PtPdNi2Si2 [P4mm] | MVS | density of states within about 0.2 eV of the Fermi level: 0.131 states/eV per atom
AlAg₆Mg [P6̄m2, No. 187] | DFT (LDA) | density of states within about 0.2 eV of the Fermi level: 0.332 states/eV per atom
ordered In₀.₂₅Al₀.₇₅P₀.₅Sb₀.₅ [Cmm2, No. 35] | PET-MAD-S 1.6 (machine-learned potential) | formation energy: -0.37 eV per atom
ordered GeSe₀.₅Te₀.₅ [R3m, No. 160] | rev-vdW-DF2 (remark: doubtful: the gap is so narrow that the bands may be inverted) | hole mass (harmonic mean over directions): 0.303 m_e